## AlCa6Mg5 (Immm, no. 71)
DFT-PBEsol results
remark: without LO-TO splitting
top zone-centre optical mode: 215 cm^-1